Simulation summary

[transition-state theory on rev-vdW-DF2//r2SCAN+rVV10] clean tungsten (110) surface, reaction MoF6 → MoF5* + F* at a full inhibitor layer of acetic acid (bound by AcOH → C2H3O2* + ½ H2; 7.4 per nm²), less one molecule per cell,, 1.48 nm² slab cell, gas phase at 10 Pa (remark: not checked against measurements; a product has no bond to the surface, and might desorb; each molecule is taken to wait as the bound ion; with estimated vibrations): decadic logarithm of the reverse reaction rate constant, k in s⁻¹, at 400 °C = 0.8